DFT results

PBEsol on HSE06 geometries run on wurtzite aluminium nitride, O atom occupying a N lattice site paired with an O atom occupying a N lattice site, charge +1, spin 1/2, about Cs symmetry, nucleus: Al with 4 N at 1.88 to 1.90 Å, 3.12 Å from the atom with the most spin (remark: this charge is never the stable one) finished: ²⁷Al nuclear quadrupole coupling constant (NQCC) = 1.47 MHz, Voronoi spin population of the atom = 0.011 electrons
HSE06 run on alpha-aluminium oxide in R-3c, #167, Re atom occupying an Al lattice site, charge -1, spin 1/2, about C1 symmetry, nucleus: Al with 6 O at 1.81 to 1.98 Å, 3.47 Å from the atom with the most spin finished: ²⁷Al nuclear quadrupole coupling constant (NQCC) = -4.25 MHz, asymmetry parameter of the electric-field-gradient (EFG) tensor = 0.52, Voronoi spin population of the atom = 0.003 electrons, l = 0 projected spin population in the atom's PAW sphere = 0.001 electrons, local p-channel spin population (PAW-sphere projection) = 0.001 electrons, integrated d spin density inside the atomic PAW sphere = 0.001 electrons